Calculated properties

Ca(PF6)F (P-1) / PBEsol ΔSCF / Stokes shift of Ce³⁺: 0.23 eV
WS₂ grown at 700 °C (anion share 0.1) with Ta at a doping level of 10^18.35 cm⁻³ / HSE06 defect energies with mass action (remark: in holes, at the solubility limit) / log10 of the doping limit per cm³: 20.19
LiNiGa₂(331) slab (Fm-3m), ISPIN = 1 / r²SCAN+rVV10 / surface energy: 1.23 J/m2
Lu4Pd3 (I4/mmm) / DFT-r2SCAN / formation energy: -0.78 eV/atom
ZrPtGa (Pnma) / DFT-r2SCAN / formation energy: -1.00 eV/atom
Ru: the Ru(0001) surface with 1 F and 2 H added, structure dbb4d5 / PBEsol / energy from the start: -3.80 eV
HfPoS (Pnma) / DFT-r2SCAN / computed band gap: 0.00 eV
LaCuPb (P6₃/mmc) / r²SCAN+rVV10 / net magnetic moment: 0.00 μB/atom
CsPd2Si2 (I4/mmm) / r²SCAN+rVV10 / volume: 24.7 Å³/atom
Ca₂(PF₆)₂ClF (P-1) / DFT-HSE06 / computed least direct gap: 7.45 eV / density: 2.77 g/cm³
Na₂PdCl₆ (R-3) / HSE06+D3 / computed band gap: 2.63 eV
Si: silicon with 2 B added and 4 Si removed, in charge state −1, structure 6ad983 / PBEsol / energy from the start: -1.73 eV